Computed values

According to r2SCAN meta-GGA, a neutral Cu vacancy (V_Cu) (next to 4 Co, 6 Cu and 2 Ni) in Co3NiCu4 (Amm2) (32-atom cell) has an average outward displacement of the defect's nearest neighbors of -0.034 Å and a maximum change in position of a host atom of 0.053 Å. At the GGA-PBEsol level, a neutral Ti vacancy (V_Ti) in Ti2Mn4Al3 (P-3m1) (36-atom cell) shows an average outward displacement of the defect's nearest neighbors of -0.032 Å and a maximum change in position of a host atom of 0.144 Å.